Simulation summary

AMSET without the carriers' screening of phonons (r2SCAN's bands fitted to HSE06's, with spin-orbit coupling) gives AlTe in P63/mmc a p-type carrier mobility at 300 K computed with AMSET of 214 cm²/Vs, a maximum p-type power factor at 300 K from AMSET of 5.3 μW/(cm K²), a p-type Seebeck coefficient S (10¹⁹ cm⁻³, 300 K, AMSET) of 201 uV/K, a peak p-type ZT at 300 K with an assumed lattice thermal conductivity of 0.14, an AMSET hole mobility along the second-best axis at 300 K of 89 cm²/Vs and a hole POP scattering rate at 300 K (undoped crystal) of 19.2 per ps. AMSET without the carriers' screening of phonons (r2SCAN's bands fitted to HSE06's, with spin-orbit coupling) gives Cu2CdSiSe4 in I-42m (temperature: 300, bands: hse06, carriers: holes, doping: 19) a p-type carrier mobility at 300 K computed with AMSET of 51 cm²/Vs, an AMSET hole mobility along the second-best axis at 300 K of 48 cm²/Vs, a polar optical phonon (POP) fraction of intrinsic hole scattering at 300 K of 97 %, a hole POP scattering rate at 300 K (undoped crystal) of 46.6 per ps, an AMSET carrier mobility at a p-type doping level of 10¹⁹ cm⁻³ and T = 300 K of 35 cm²/Vs and an AMSET electrical conductivity at 300 K for a hole concentration of 10¹⁹ cm⁻³ of 55 S/cm. AMSET in r2SCAN with spin-orbit coupling predicts that LiCd2InSe4 in Cm (temperature: 300, carriers: holes, doping: 19) has a p-type carrier mobility at 300 K computed with AMSET of 14 cm²/Vs, a p-type Seebeck coefficient S (10¹⁹ cm⁻³, 300 K, AMSET) of 305 uV/K and a maximum p-type power factor at 300 K from AMSET of 15.0 μW/(cm K²). AMSET without the carriers' screening of phonons (r2SCAN's bands fitted to HSE06's, with spin-orbit coupling) predicts that YCu2ScTe4 in P3m1 (temperature: 300, bands: hse06, carriers: holes, doping: 19) has a p-type carrier mobility at 300 K computed with AMSET of 169 cm²/Vs, an AMSET hole mobility along the second-best axis at 300 K of 105 cm²/Vs, a polar optical phonon (POP) fraction of intrinsic hole scattering at 300 K of 97 %, a hole POP scattering rate at 300 K (undoped crystal) of 35.6 per ps, an AMSET carrier mobility at a p-type doping level of 10¹⁹ cm⁻³ and T = 300 K of 111 cm²/Vs and an AMSET electrical conductivity at 300 K for a hole concentration of 10¹⁹ cm⁻³ of 177 S/cm. AMSET without the carriers' screening of phonons (r2SCAN's bands fitted to HSE06's, with spin-orbit coupling) predicts that CsTeSe3 in P21/c has a p-type carrier mobility at 300 K computed with AMSET of 39 cm²/Vs, a maximum p-type power factor at 300 K from AMSET of 3.9 μW/(cm K²), a p-type Seebeck coefficient S (10¹⁹ cm⁻³, 300 K, AMSET) of 239 uV/K, a peak p-type ZT at 300 K with an assumed lattice thermal conductivity of 0.10, an AMSET hole mobility along the second-best axis at 300 K of 45 cm²/Vs and a hole POP scattering rate at 300 K (undoped crystal) of 103.3 per ps. AMSET without the carriers' screening of phonons (r2SCAN's bands fitted to HSE06's, with spin-orbit coupling) predicts that MgGa2N2 in R-3m has a p-type carrier mobility at 300 K computed with AMSET of 130 cm²/Vs, a maximum p-type power factor at 300 K from AMSET of 16.8 μW/(cm K²), a p-type Seebeck coefficient S (10¹⁹ cm⁻³, 300 K, AMSET) of 358 uV/K, a peak p-type ZT at 300 K with an assumed lattice thermal conductivity of 0.46, an AMSET hole mobility along the second-best axis at 300 K of 9 cm²/Vs and a hole POP scattering rate at 300 K (undoped crystal) of 16.9 per ps. AMSET, without screening, in r2SCAN with spin-orbit coupling gives ZnAlON in Pmc21 (temperature: 300, carriers: holes, doping: 19) a p-type carrier mobility at 300 K computed with AMSET of 31 cm²/Vs, a p-type Seebeck coefficient S (10¹⁹ cm⁻³, 300 K, AMSET) of 385 uV/K and a maximum p-type power factor at 300 K from AMSET of 6.2 μW/(cm K²). AMSET without the carriers' screening of phonons (r2SCAN's bands fitted to HSE06's, with spin-orbit coupling) predicts that ordered Mg0.5Hg0.5Se in Pmn21 has a p-type carrier mobility at 300 K computed with AMSET of 19 cm²/Vs, a maximum p-type power factor at 300 K from AMSET of 4.6 μW/(cm K²), a p-type Seebeck coefficient S (10¹⁹ cm⁻³, 300 K, AMSET) of 324 uV/K, a peak p-type ZT at 300 K with an assumed lattice thermal conductivity of 0.13, an AMSET hole mobility along the second-best axis at 300 K of 9 cm²/Vs and a hole POP scattering rate at 300 K (undoped crystal) of 156.9 per ps. AMSET without the carriers' screening of phonons (r2SCAN's bands fitted to HSE06's, with spin-orbit coupling) predicts that BiInTe in Pnma (temperature: 300, bands: hse06, carriers: holes, doping: 19) has a p-type carrier mobility at 300 K computed with AMSET of 115 cm²/Vs, an AMSET hole mobility along the second-best axis at 300 K of 133 cm²/Vs, a polar optical phonon (POP) fraction of intrinsic hole scattering at 300 K of 86 %, a hole POP scattering rate at 300 K (undoped crystal) of 29.8 per ps, an AMSET carrier mobility at a p-type doping level of 10¹⁹ cm⁻³ and T = 300 K of 76 cm²/Vs and an AMSET electrical conductivity at 300 K for a hole concentration of 10¹⁹ cm⁻³ of 121 S/cm. AMSET without the carriers' screening of phonons (r2SCAN's bands fitted to HSE06's, with spin-orbit coupling) gives AlSe in P63/mmc a p-type carrier mobility at 300 K computed with AMSET of 89 cm²/Vs, a maximum p-type power factor at 300 K from AMSET of 5.7 μW/(cm K²), a p-type Seebeck coefficient S (10¹⁹ cm⁻³, 300 K, AMSET) of 277 uV/K, a peak p-type ZT at 300 K with an assumed lattice thermal conductivity of 0.15, an AMSET hole mobility along the second-best axis at 300 K of 19 cm²/Vs and a hole POP scattering rate at 300 K (undoped crystal) of 30.6 per ps. AMSET without the carriers' screening of phonons (r2SCAN's bands fitted to HSE06's, with spin-orbit coupling) gives Ta2Ni3S8 in Pbam a p-type carrier mobility at 300 K computed with AMSET of 47 cm²/Vs, a maximum p-type power factor at 300 K from AMSET of 15.0 μW/(cm K²), a p-type Seebeck coefficient S (10¹⁹ cm⁻³, 300 K, AMSET) of 426 uV/K, a peak p-type ZT at 300 K with an assumed lattice thermal conductivity of 0.39, an AMSET hole mobility along the second-best axis at 300 K of 48 cm²/Vs and a hole POP scattering rate at 300 K (undoped crystal) of 22.2 per ps. AMSET without the carriers' screening of phonons (r2SCAN's bands fitted to HSE06's, with spin-orbit coupling) gives chalcopyrite MgGeP2 a p-type carrier mobility at 300 K computed with AMSET of 285 cm²/Vs, a maximum p-type power factor at 300 K from AMSET of 10.5 μW/(cm K²), a p-type Seebeck coefficient S (10¹⁹ cm⁻³, 300 K, AMSET) of 207 uV/K, a peak p-type ZT at 300 K with an assumed lattice thermal conductivity of 0.19, an AMSET hole mobility along the second-best axis at 300 K of 194 cm²/Vs and a hole POP scattering rate at 300 K (undoped crystal) of 12.3 per ps. AMSET in r2SCAN with spin-orbit coupling predicts that Ag3SbTe3 in R-3 (temperature: 300, carriers: holes, doping: 19) has a p-type carrier mobility at 300 K computed with AMSET of 68 cm²/Vs and a p-type Seebeck coefficient S (10¹⁹ cm⁻³, 300 K, AMSET) of 326 uV/K. AMSET without the carriers' screening of phonons (r2SCAN's bands fitted to HSE06's, with spin-orbit coupling) gives Cu2CdO4 in I41/a a p-type carrier mobility at 300 K computed with AMSET of 6 cm²/Vs, a maximum p-type power factor at 300 K from AMSET of 6.0 μW/(cm K²), a p-type Seebeck coefficient S (10¹⁹ cm⁻³, 300 K, AMSET) of 459 uV/K, a peak p-type ZT at 300 K with an assumed lattice thermal conductivity of 0.16, an AMSET hole mobility along the second-best axis at 300 K of 5 cm²/Vs and a hole POP scattering rate at 300 K (undoped crystal) of 69.1 per ps. AMSET without the carriers' screening of phonons (r2SCAN's bands fitted to HSE06's, with spin-orbit coupling) predicts that Cu2MgSiTe4 in I-42m has a p-type carrier mobility at 300 K computed with AMSET of 218 cm²/Vs, a maximum p-type power factor at 300 K from AMSET of 15.8 μW/(cm K²), a p-type Seebeck coefficient S (10¹⁹ cm⁻³, 300 K, AMSET) of 271 uV/K, a peak p-type ZT at 300 K with an assumed lattice thermal conductivity of 0.36, an AMSET hole mobility along the second-best axis at 300 K of 196 cm²/Vs and a hole POP scattering rate at 300 K (undoped crystal) of 15.3 per ps. AMSET in r2SCAN with spin-orbit coupling predicts that Zn4OSe3 in P-43m (temperature: 300, carriers: holes, doping: 19) has a p-type carrier mobility at 300 K computed with AMSET of 27 cm²/Vs, a p-type Seebeck coefficient S (10¹⁹ cm⁻³, 300 K, AMSET) of 322 uV/K and a maximum p-type power factor at 300 K from AMSET of 12.7 μW/(cm K²).